At the PBEsol + non-self-consistent spin-orbit coupling on rescaled r2SCAN geometries level, a freestanding 1.86-nm-thick (100)-oriented thin film of gold (Au) (Fm-3m) (9 atomic layers) shows a N(EF) of 0.306 states/(eV atom). At the HSE06 ΔSCF on r2SCAN+rVV10 geometries level, a surface Mg atom (bonded to 5 O, and to Cl of the adsorbate; 0.1 Å above the adsorbate-free surface's top heavy atom; one of 4 alike) beside intact adsorbed ZrCl4 on MgO(100) (clean surface) (coverage 0.71 per nm²) (remark: its lab check passed, but had no case like this; its calibration, in a metal, may not carry over; a bond of the surface opens) shows a Mg 2p3/2 binding energy (referenced to the vacuum level of the adsorbate-free surface, calibrated to one measured line) of 54.09 eV. At the HSE06 hybrid DFT level, aluminum-site calcium (Ca_Al) in α-alumina (net spin 3 μB at charge +2 and 2 μB at charge +1) (remark: the spin is unsure; such energies were too low in their lab check) shows a vertical optical emission energy, conduction band to defect, charge +2 before capture of 6.36 eV and a vertical hole photoionization energy of the defect in charge state +2 of 1.76 eV. At the ωB97M-V//r2SCAN+rVV10 with a CCSD(T) cluster correction level, the reaction GeH4(g) + Cl* → GeH3* + HCl(g) (exchange with a surface group; the two bonds swap partners) at a surface Si atom on Cl/Si(110) (1.25 nm² cell) (remark: not checked against measurements; includes the strain of a crowded layer) shows a precursor-state adsorption energy before reaction (negative = bound) of -0.19 eV, an overall reaction energy, from separated reactants to separated products of 0.42 eV and a reaction energy from separated reactants to adsorbed products, before desorption of 2.77 eV. According to r2SCAN+rVV10, monoclinic P21/c ZrO2 with 3.12% cation-site Ca doping and 1.56% of O sites vacant for charge compensation (clamped to the polar phase's (111) plane at +3% biaxial strain, in its own lowest orientation, one quasi-random Zr31CaO63 cell) has an average effective coordination number of Ca of 5.9, a mean Ca bond length of 2.291 Å, an average effective coordination number of Zr of 6.6, a mean Zr bond length of 2.142 Å, an average effective coordination number of O of 3.4 and a mean O bond length of 2.143 Å. According to HSE06 on r2SCAN+rVV10 geometries, a proton bound to O at the 180° domain wall on (11-20) in R3c LiNbO3 (the Y wall, charge +1, defect at (0.875, 0.25, 0.625) of the non-polar parent's rhombohedral cell, one defect per 82 Å² of wall) (remark: not checked against measurements) has a domain-wall motion barrier without the defect, for the same wall area of 0.219 eV. According to r2SCAN ΔSCF on r2SCAN+rVV10 geometries, a Mg atom (bonded to 4 O of the surface) of the adsorbed product of the step O-H* + O-Mg(C5H5)* → (O)2Mg* + CpH (earlier: MgCp2 binds at O-H and loses Cp as CpH) on amorphous SiO2 with 4.1 OH groups/nm² (coverage 0.69 per nm²) (remark: its lab check passed, but had no case like this; one small patch, and a learned potential made the glass; the surface is metastable, as it has a lower form; its calibration, in a metal, may not carry over; the product may have lower forms) has a Mg 2p3/2 binding energy (referenced to the vacuum level of the adsorbate-free surface, calibrated to one measured line) of 57.93 eV. At the r2SCAN meta-GGA level, an O atom (bonded to 3 Ga at 1.87 to 1.98 Å) in InGaZnO4 in the amorphous phase (defect-free, quenched sample 8) (remark: such values missed their lab check; a learned potential made the glass) shows a ¹⁷O quadrupole coupling C_Q (eQV_zz/h) of 3.20 MHz and a quadrupolar asymmetry parameter ηQ of 0.43. At the ωB97M-V without VV10//ωB97X-D3(BJ) level, gaseous TaF4(SMe) (name: tetrafluoro(methanethiolato)tantalum) (remark: not checked against measurements) shows a mean static electronic polarizability volume α′ of 11.2 Å^3. At the PBEsol ΔSCF on r2SCAN+rVV10 geometries level, a surface W atom (bonded to 10 W, and to Cl of the adsorbate; level with the adsorbate-free surface's top heavy atom; one of 6 alike) beside intact adsorbed MoCl5 on bare W(110) surface (coverage 0.88 per nm²) (remark: its lab check passed, but had no case like this; may be in another magnetic state; at best metastable, as a reacted form is lower) shows a W 4f7/2 core-level binding energy relative to EF (calibrated against one experimental peak) of 31.25 eV and a ΔBE(W 4f7/2) vs. the substrate peak of -0.14 eV. According to r2SCAN-D4//ωB97X-D3(BJ), gas-phase negative ion formation via e⁻ + CHFClI → CHClI + F⁻ (remark: not checked against measurements) has an Eth (thermochemical, 0 K) of 1.12 eV. At the HSE06 hybrid DFT level, C11b Ni2Ta (r2SCAN structure) (remark: the lattice has imaginary phonons at 295 K in one or more functionals) shows a ρλ along the a axis at constant λ of 12.7 ×10⁻¹⁶ Ω m², a c-axis ρ₀λ figure of merit in the constant-mean-free-path approximation of 16.6 ×10⁻¹⁶ Ω m² and a ρλ product (constant mean free path, from the direction-averaged conductivity) of 13.8 ×10⁻¹⁶ Ω m². According to binary-encounter-Bethe (BEB) theory on Hartree-Fock orbitals with an ωB97M-V threshold, gaseous Nb(NtBu)Br2 (name: dibromo(tert-butylimido)niobium) (remark: not checked against measurements; Hartree-Fock's electronic state may differ from DFT's) has a maximum total EI cross section of 24.3 Å² and an incident electron energy at maximum ionization cross section of 70 eV. In the lab, Ti5Si3 (P63/mcm) shows a work function of 3.71 eV. According to rev-vdW-DF2, a (10-11)-oriented surface of pentatitanium trisilicide (Ti5Si3) (P6_3/mcm) (outer planes as cut: Ti/Si/Ti2/Si at depths of 0.0/0.1/0.7/1.2 Å) (remark: not checked against measurements) has an electron work function of 3.89 eV. At the r2SCAN+rVV10 level, one tungsten atom on an unsupported hexagonal BN monolayer with a 21.8° tilt boundary of five- and seven-membered rings, with N-N bonds (where it lands from above, in a periodic sheet of 96 atoms) (remark: the cell has a second, opposite boundary) shows an energy of the highest occupied state referenced to the atom-side vacuum level of -3.87 eV and an energy of the lowest unoccupied state referenced to the atom-side vacuum level of -2.21 eV. According to r2SCAN+rVV10, a free-standing HfO2 slab (parent phase: polar orthorhombic Pca21, orientation: (001), cation layers: 6) (polar axis c, with 2 NH3 taken up on each face per 26 Å² cell, faces named by its polarization as cut) (remark: not checked against measurements; the lowest empty level may be a vacuum state; the film left that phase as it relaxed, and what it became depends on the search; sensitive to the arrangement of H; the k-mesh can miss a band edge) has an electron affinity E_vac − EC on the side with positive bound polarization charge of 0.48 eV, an electron affinity χ of the negatively poled surface of 0.47 eV and a calculated Eg (counting any surface states) of 3.86 eV. According to r2SCAN+rVV10//rev-vdW-DF2, cyclo[C(CHCH)CHCHCHCH] adsorbed on Al-terminated RuAl(100) (remark: the same calculation in rev-vdW-DF2 missed its lab check) has a formation energy w.r.t. CH4(g) + H2(g) of 8.43 eV. At the CCSD(T)//ωB97X-D3(BJ) level, the gas-phase EI fragmentation pathway IrF3(NH2) + e⁻ → [IrF3]⁺ + NH2 + 2e⁻ (remark: not checked against measurements; includes a large, rough spin-orbit shift; a ground state's spin is unsure) shows an Eth (thermochemical, 0 K) of 13.93 eV. According to HSE06 on r2SCAN geometries, an O atom (neighbours Ga at 1.84 Å (which has 5 O), Ga at 1.84 Å (4 O), Ga at 2.07 Å (4 O); 2.46 Å from the defect) at an O vacancy holding one H (charge -1; as H on metal; the missing O was bonded to 3 Ga; nearest metals Ga at 1.5 Å, Ga at 1.7 Å, Ga at 1.9 Å, Ga at 3.3 Å and Ga at 3.5 Å) in amorphous Ga-Zn oxide (Ga:Zn = 5:1) (remark: such values missed their lab check; a learned potential made the glass; metals trap two of the electrons, and in HSE06 such forms are almost never as stable as charge +1) has a ¹⁷O quadrupole coupling C_Q (eQV_zz/h) of 5.48 MHz and a quadrupolar asymmetry parameter ηQ of 0.77. According to PBEsol ΔSCF on HSE06 geometries, a C atom (bonded to 1 O at 1.40 Å and 3 C at 1.63 to 1.67 Å; bonded to the added O; 0.9 Å into the 4H-SiC from the interface at the Si face (0001) of 4H-SiC) at a C dangling bond (backed by three C, a C on a Si site of the top layer) with added OH (charge 0; 0.2 Å into the amorphous SiO2 from the interface at the Si face (0001) of 4H-SiC) in a stack of SiO2 on 4H-SiC(0001) and (000-1) (model 4) (remark: atoms' shifts narrowly missed their lab check; one small model of the interface) has a ΔBE(C 1s) vs. the interior average of defect-free 4H-SiC of 4.03 eV, an initial-state contribution to the C 1s core-level shift relative to the mean line position inside defect-free 4H-SiC of 3.64 eV and a final-state contribution to the C 1s core-level shift relative to the mean line inside defect-free 4H-SiC of 0.39 eV. According to LAK on r2SCAN geometries, a Ga atom (bonded to 4 O; to 5 O without the defect; 2.18 Å from the defect) at an O vacancy holding one H (charge +1; as H on metal; the missing O was bonded to 3 Ga; nearest metals Ga at 1.8 Å, Ga at 1.8 Å, Ga at 2.2 Å, Ga at 3.5 Å and Ga at 3.9 Å) in amorphous indium-gallium oxide (1:5 In:Ga) (remark: such values missed their lab check; a learned potential made the glass; the sign means little, as η is near 1) has a ⁷¹Ga quadrupolar coupling constant C_Q of 10.7 MHz. According to HSE06 on r2SCAN geometries, a Zn atom (bonded to 5 O; 2.61 Å from the defect) at interstitial H (charge -1; as a hydroxyl; nearest metals In at 2.5 Å, In at 2.6 Å, Zn at 2.6 Å, Zn at 2.8 Å and In at 2.9 Å) in amorphous phase of In-Ga-Zn-O with 1:1:2 cation stoichiometry (remark: such values missed their lab check; a learned potential made the glass; metals trap two of the electrons, and in HSE06 such forms are almost never as stable as charge +1) has a nuclear quadrupole coupling constant C_Q of ⁶⁷Zn of 15.0 MHz. According to scalar-relativistic CCSD(T), an isolated neutral Zr–Pb atom pair (lowest electronic state found, relative to the separate atoms) (remark: not checked against measurements) has an interaction energy at a separation of 0.5 Å of 3800.1 eV, an interaction energy at a separation of 0.6 Å of 2097.8 eV, an interaction energy at a separation of 0.7 Å of 1235.0 eV, an interaction energy at a separation of 0.8 Å of 743.3 eV, an interaction energy at a separation of 0.9 Å of 457.3 eV and an interaction energy at a separation of 1 Å of 290.5 eV. At the r2SCAN+rVV10 level, tetragonal (P42/nmc) Hf0.25Zr0.75O2 with Sc on 6.25% of the cation sites and compensating vacancies on 1.56% of the O sites (stress-free, one quasi-random Zr23Hf7Sc2O63 cell) shows a mass density of 6.942 g/cm3 and an effective infrared-active mode frequency of 211 cm⁻¹.